Calculated properties

## ordered Mg0.75Cd0.25Te in P-43m, Ti substituting for Cd, an ordered alloy
DD-RSH-CAM results
remark: this method missed its lab check on levels
ZPL position for electron capture by a center of charge +1: 2.30 eV
lattice reorganization energy λ (e⁻ capture, initial q = +1): 0.34 eV
mean energy of the phonons coupled to electron capture by a center of charge +1: 25 meV
lower bound to the Huang-Rhys S factor for electron capture at a centre in charge state +1: 13.6
classical activation energy for non-radiative electron capture by a centre of charge +1: 2.80 eV
PL peak position for radiative electron capture by the +1 charge state: 1.96 eV

## antiparallel bilayer of GaSe-type AlSe on ZrS2 midway between AbC AccA and AbC BaaB stacking, sites lettered from the bottom, anions in capitals, strained to a common lattice
optB86b-vdW results
remark: not checked against measurements; sensitive to the choice of valence shells
energy relative to AbC AccA stacking: 19.30 meV per unit cell
interlayer spacing d (between the facing atomic planes): 3.213 Å